Relaxed structures from a DFT study of these cases:
- solid C4H10BCl3O (SMILES CC[O+](CC)[B-](Cl)(Cl)Cl); molecular crystal
- gaseous C4H10BCl3O (SMILES CC[O+](CC)[B-](Cl)(Cl)Cl)

They can include metastable forms, forms that only their symmetry keeps from distorting, and reference structures, such as a clean host or a free molecule. Many lattices were held, and may come from another functional.

The crystal (C4H10BCl3O), relaxed in rev-vdW-DF2 with the lattice free:
{"group": "Pbcn", "cell": {"a": 11.365, "b": 11.716, "c": 12.67}, "sites": [["B", "8d", 0.2459, 0.4647, 0.4027], ["C", "8d", 0.0895, 0.1775, 0.1033], ["C", "8d", 0.1112, 0.3005, 0.6368], ["C", "8d", 0.12, 0.4032, 0.5657], ["C", "8d", 0.1626, 0.0715, 0.0882], ["Cl", "8d", 0.1077, 0.0678, 0.8482], ["Cl", "8d", 0.1308, 0.4047, 0.3169], ["Cl", "8d", 0.2253, 0.3799, 0.9222], ["H", "8d", 0.0153, 0.156, 0.1556], ["H", "8d", 0.0194, 0.2949, 0.6639], ["H", "8d", 0.0531, 0.2069, 0.0277], ["H", "8d", 0.0566, 0.3989, 0.5006], ["H", "8d", 0.1107, 0.4849, 0.6078], ["H", "8d", 0.1124, 0.0008, 0.0537], ["H", "8d", 0.132, 0.2218, 0.5932], ["H", "8d", 0.1401, 0.2471, 0.1395], ["H", "8d", 0.168, 0.3066, 0.7069], ["H", "8d", 0.2045, 0.0416, 0.1613], ["O", "8d", 0.2377, 0.4057, 0.5121]]}

A free molecule (1 B, 4 C, 3 Cl, 10 H and 1 O atoms), relaxed in rev-vdW-DF2:
19
pbc="F F F"
H 0.945 2.013 0.672
H 2.191 1.389 1.77
H 0.471 1.098 2.137
H -2.49 0.503 -0.451
H -1.953 1.736 -1.621
H -1.419 1.834 0.077
H 2.004 -0.109 -0.273
H 1.586 -0.965 1.241
H -0.668 -0.4 -1.935
H 0.421 0.911 -1.4
Cl -2.013 -2.304 -0.662
Cl -0.11 -2.748 1.651
Cl 0.944 -2.787 -1.225
O -0.02 -0.531 0.037
B -0.302 -2.115 -0.053
C 1.208 1.169 1.325
C -1.649 1.142 -0.745
C 1.308 -0.139 0.578
C -0.452 0.304 -1.123

A free molecule (1 B, 4 C, 3 Cl, 10 H and 1 O atoms), relaxed in rev-vdW-DF2:
19
pbc="F F F"
H -2.258 0.57 -1.583
H -1.262 1.808 -2.4
H -1.601 1.958 -0.663
H 1.911 -0.72 1.737
H 1.802 0.922 2.429
H 2.184 0.709 0.704
H 0.048 -0.306 -1.993
H 0.758 1.053 -1.081
H -0.485 -0.085 2.067
H -0.251 1.403 1.104
Cl 1.485 -2.337 -0.724
Cl -1.51 -2.408 -1.272
Cl -0.489 -2.623 1.586
O -0.297 -0.354 0.04
B -0.194 -1.947 -0.082
C -1.394 1.238 -1.468
C 1.59 0.31 1.538
C -0.142 0.434 -1.208
C 0.104 0.376 1.268
